1. InGaZnO4 in the amorphous phase, Ga atom (bonded to 5 O; 2.34 Å from the defect) at interstitial H (charge +1; as a hydroxyl; nearest metals Ga at 2.3 Å, In at 2.6 Å, Ga at 2.6 Å, Zn at 2.7 Å and Ga at 2.9 Å): HSE06 on r2SCAN geometries (remark: such values missed their lab check; a learned potential made the glass) C_Q (e²qQ/h) of ⁷¹Ga -12.2 MHz
2. a-In–Ga–Zn–O with cation ratio In:Ga:Zn = 1:2:1, Ga atom (bonded to 4 O; 3.51 Å from the defect) at an O vacancy (charge 0; the missing O was bonded to 1 In, 1 Ga and 1 Zn; nearest metals Ga at 1.6 Å, Zn at 1.8 Å, In at 2.0 Å, Zn at 3.4 Å and Ga at 3.5 Å): DFT (r2SCAN) (remark: such values missed their lab check; a learned potential made the glass) C_Q (e²qQ/h) of ⁷¹Ga 7.2 MHz, EFG tensor asymmetry 0.32
3. Ga2O3 in the amorphous phase, Ga atom (bonded to 4 O; 3.61 Å from the defect) at an O vacancy holding one H (charge -1; as H on metal; the missing O was bonded to 3 Ga; nearest metals Ga at 1.8 Å, Ga at 1.9 Å, Ga at 2.4 Å, Ga at 3.3 Å and Ga at 3.6 Å): HSE06 on r2SCAN geometries (remark: such values missed their lab check; a learned potential made the glass; metals trap two of the electrons, and in HSE06 such forms are almost never as stable as charge +1) C_Q (e²qQ/h) of ⁷¹Ga -22.3 MHz
4. amorphous In-Ga-Zn oxide (In:Ga:Zn = 1:4:1), Ga atom (bonded to 4 O; 3.77 Å from the defect) at an O vacancy holding one H (charge +1; as H on metal; the missing O was bonded to 3 Ga; nearest metals Ga at 1.8 Å, Ga at 2.3 Å, Ga at 2.8 Å, Ga at 3.0 Å and Ga at 3.1 Å): HSE06 on r2SCAN geometries (remark: such values missed their lab check; a learned potential made the glass) C_Q (e²qQ/h) of ⁷¹Ga 25.0 MHz
5. a-In–Ga–Zn–O with cation ratio In:Ga:Zn = 1:3:2, Ga atom (bonded to 4 O at 1.82 to 1.86 Å), defect-free, quenched sample 1: HSE06 on r2SCAN geometries (remark: such values missed their lab check; a learned potential made the glass) C_Q (e²qQ/h) of ⁷¹Ga 11.7 MHz
6. amorphous InGaO_x (In/Ga = 1/5), Ga atom (neighbours O at 1.86, 1.87 and 1.92 Å; H at 1.53 Å; nearest metal Ga at 2.94 Å; 1.53 Å from the defect) at interstitial H (charge -1; as H on metal; nearest metals Ga at 1.5 Å, Ga at 2.5 Å, In at 2.5 Å, Ga at 3.0 Å and Ga at 3.2 Å): LAK on r2SCAN geometries (remark: such values missed their lab check; a learned potential made the glass; usually not the lowest form at this charge; includes a lasting rearrangement of the glass) C_Q (e²qQ/h) of ⁷¹Ga -33.9 MHz, EFG tensor asymmetry 0.70
7. amorphous InGaO_x (In/Ga = 1/1), Ga atom (bonded to 4 O and 1 H; to 4 O without the defect; 2.05 Å from the defect) at interstitial H (charge -1; as H on metal; nearest metals In at 1.8 Å, Ga at 2.1 Å, In at 2.3 Å, Ga at 3.3 Å and In at 3.4 Å): DFT (r2SCAN) (remark: such values missed their lab check; a learned potential made the glass; usually not the lowest form at this charge) C_Q (e²qQ/h) of ⁷¹Ga -21.2 MHz, EFG tensor asymmetry 0.46
8. amorphous GaZnO_x (Ga/Zn = 5/1), Ga atom (bonded to 4 O; 2.39 Å from the defect) at an O vacancy (charge +2; the missing O was bonded to 3 Ga and 1 Zn; nearest metals Ga at 1.9 Å, Zn at 2.4 Å, Ga at 2.4 Å, Ga at 2.5 Å and Ga at 3.2 Å): LAK on r2SCAN geometries (remark: such values missed their lab check; a learned potential made the glass) C_Q (e²qQ/h) of ⁷¹Ga -13.4 MHz